Computed values

Q: What does r2SCAN+D4 give for the (0001) facet of hexagonal lanthanum chloride (film thickness 6.5 Å)?
A: The valence band maximum below the vacuum level is 7.09 eV.